Computed values

compound & symmetry & functional & result \\
\hline
monoclinic NaCoPO4 & P2_1/c & r2SCAN+U & formation energy -2.2 eV atom⁻¹ \\
rhombohedral Y3Fe7Cu2 & R-3m & DFT-r2SCAN & resistivity–mean free path product along the worst axis 19.5 ×10⁻¹⁶ Ω m²; transport spin polarization P_t 64 % \\